Simulation summary

| compound | space group | theory | highest polar LO phonon frequency [cm^-1] |
|---|---|---|---|
| InWO4 | P2_1/c, #14 | r²SCAN+U and HSE06 | 734 |
| LiCo(SO4)F | P-1 | r²SCAN+U and HSE06 | 1245 |
| Rb3Mn2Br7 | I4/mmm | r²SCAN+U+rVV10 and HSE06 | 214 |
| double perovskite Cs2NaTbCl6 | - | r²SCAN and r²SCAN+rVV10 | 297 |